Task: estimate the PBE result for a 2D form of MnPS3 (remark: not the ground state).
Answer: largest spin moment on one atom 4.213 μB

Q: What does MACE-MPA-0 (machine-learned potential) give for HfSSi (P4/nmm, no. 129) (+1% (001) biaxial strain)?
A: The lowest optical phonon at the zone centre (negative if imaginary) is 92.98 cm⁻¹.